DFT results

At the HSE12s level, a (100)-oriented S₂Te₃Zn₅ surface (I-4m2) (4.1 Å thick film) shows a calculated energy band gap of 2.62 eV.
At the PET-OMat-S (machine-learned potential) level, a (110)-oriented CrGaIrRu surface (F-43m) (10.5 Å thick film) (remark: not the ground state) shows a specific surface energy of 2.18 J/m².
According to GGA-PBEsol, lead at the lithium position in B3 ClLi (1 of 27 replaced) has a substitution energy of 4.59 eV.
At the r²SCAN+D3(BJ) level, a free-standing 2D crystal of MoReS₃Te (Pmn2₁) (4-layer stack) (remark: doubtful) shows a vacuum work function of 4.49 eV.
According to HSE, Se substituting for Cl in LiH3N3C3O3Cl (R3m) (1 in 4) has a cell length a of 7.756 Å, a lattice constant c of 10.29 Å, a mean distance between the dopant and its 3 nearest neighbours of 2.163 Å and a relative variation of the volume per atom of 3.605 %.
According to HSE, a (110)-oriented MgScY₂ surface (P4mm) (14.9 Å thick film) has a vacuum work function of 3.15 eV.
According to r²SCAN, a neutral germanium self-interstitial in GeSiSn₂ (Ama2) (32-atom simulation cell) has a displacement d_max of the most displaced host atom of 2.112 Å.
At the r²SCAN level, a (100) slab of AlInO₃ (thickness: approx. 10 Å, indexing: ordered cell) shows an E_vac − E_CBM of 4.69 eV.
According to r²SCAN, a (11-20)-oriented As₂MgO₆ surface (P-31m) (4.8 Å thick film) has an E_vac − E_CBM of 5.45 eV.
At the PET-OMAD-S (machine-learned potential) level, a (001)-oriented AuHfIn surface (Cmcm) (6.8 Å thick film) shows a specific surface energy of 1.32 J/m².
At the PET-OMAD-S (machine-learned potential) level, Al₃InP₃Sb (R3m) (remark: without LO-TO splitting) shows a highest phonon wavenumber at q = 0 (without LO–TO splitting) of 428 cm⁻¹.
According to HSE, Au₄K₄S₇Se (Imm2) has a ρ of 5.003 g/cm³, an average nearest-neighbor distance of 2.615 Å, a cell length a of 7.059 Å, a lattice parameter b of 10.86 Å, a lattice constant c of 10.81 Å and a mean interatomic distance between selenium and its 2 nearest neighbouring atoms of 2.460 Å.
According to MS1, a (001) slab of Ge₄Ir₂Ni (~11 Å thick, indexed on the ordered crystal's axes, outermost Ir replaced by Pt) has a density of electronic states g(E) within roughly 0.2 eV on either side of the Fermi level of 0.402 states/eV per atom.
According to r²SCAN-L, a (100)-oriented As₂HfNi₇ surface (I4/mmm) (7.4 Å thick film) has a density of electronic states g(E) within roughly 0.2 eV on either side of the Fermi level of 0.774 states/eV per atom.
According to HSE03, Al₃Ca₂Pd (P6₃/mmc) has a calculated energy band gap of 0.00 eV.
According to rev-vdW-DF2, Bi₄S₅Se₃ (Cm) (remark: doubtful) has an electron band mass of 0.34 mₑ.